Calculated properties

Within TM, Ti3AlC2 [P63/mmc] (-3% biaxial strain in the (11-20) plane, other dimensions held) is found to have a density of electronic states g(E) within roughly 0.4 eV on either side of the Fermi level of 0.299 states/eV per atom, a strain energy Es of 33.52 meV/atom and a ⟨σ∥⟩ (tension positive) of -14.76 GPa.
monoclinic PtS2O8 [No. 12] was studied in LDA, where its average volume per atom equals 12 Å^3/atom.
orthorhombic Cd3PbSeTe3 [No. 25] was studied in r²SCAN, where its average volume per atom equals 36 Å^3/atom.
Within r²SCAN, monoclinic ordered Hg0.25Zn0.75S0.25Se0.75 [No. 8] is found to have a formation energy per atom of -0.7 eV atom⁻¹.
monoclinic ZnAg2SiSSe3 [No. 8] ((001) biaxial strain, ε = +1.2%) was studied in evGW0@r2SCAN, where its computed lowest direct bandgap equals 1.873 eV.
hexagonal ordered Mo0.5W0.5N [No. 187] (under an applied pressure of 5 GPa) was studied in PBEsol, where its density of electronic states g(E) within roughly 0.4 eV on either side of the Fermi level equals 0.531 states/eV per atom.
Within r²SCAN, tetragonal ZnRu4V2Si [No. 129] (+4.5% (100) biaxial strain, out-of-plane dimension fixed) is found to have a density of electronic states g(E) within roughly 0.4 eV on either side of the Fermi level of 0.354 states/eV per atom and a ⟨σ∥⟩ (tension positive) of 21.14 GPa.
Within rev-vdW-DF2, hexagonal Bi5Ta3In [No. 191] ((10-10) biaxial strain, ε = -3%) is found to have a density of electronic states g(E) within roughly 0.2 eV on either side of the Fermi level of 0.538 states/eV per atom.